Simulation summary

Task: estimate the r2SCAN result for a Ga atom (bonded to 4 O; 3.13 Å from the defect) at interstitial H (charge -1; as a hydroxyl; nearest metals Zn at 2.4 Å, Zn at 2.5 Å, Zn at 2.8 Å, In at 2.9 Å and Ga at 2.9 Å) in amorphous 1:3:2 indium-gallium-zinc oxide (remark: not checked against measurements; a learned potential made the glass; metals trap two of the electrons, and in HSE06 such forms are almost never as stable as charge +1; without the cell's charged background, about 0.2 eV higher per unit of positive charge; with the core hole its sign may differ).
Answer: initial-state contribution to the Ga 1s binding energy shift from the average over Ga atoms in the defect-free film 0.12 eV and change in the atom's initial-state Ga 1s binding energy on introducing the defect 0.06 eV